[rev-vdW-DF2] α-cristobalite SiO2(101) surface with 4.9 single silanol groups per nm², band of the Si-O stretch of OH bonded to Si (mixed with the bend of OH bonded to Si; motion of the slab's own bonds; 6 modes per cell) at the reacting site before the step La-O-H* + HfCl4 → La-O-HfCl3* + HCl (earlier: LaCp3 binds at O-H and loses Cp as CpH, then H2O replaces the grafted group's Cp with OH, releasing CpH (twice)), cell area 1.6 nm² (remark: other bonds also changed, which the equation doesn't show): mean length of the stretching bonds = 1.650 Å